Computed values

crystal & space group & system & functional & result \\
\hline
HfZrO4 & No. 65 & Hf 4f7/2 core-level photoemission & hybrid DFT (HSE06) & E_B measured from E_VBM 13.71 eV \\
ZnInGaO4 & R3m & In 3d5/2 core level & hybrid DFT (HSE06) & E_B measured from E_VBM 439.42 eV \\
KAs4O6Br & P6/mmm & As 3d5/2 core level & hybrid DFT (HSE06) & E_B measured from E_VBM 42.13 eV \\
C4H6F4Li2N2O11S4 & No. 2 & N 1s core-level photoemission, reference: TiN, in space group 225 & DFT (r2SCAN) & E_B measured from E_VBM 397.11 eV; ΔBE -0.06 eV; initial-state BE shift -2.81 eV; final-state screening contribution to the chemical shift 2.75 eV \\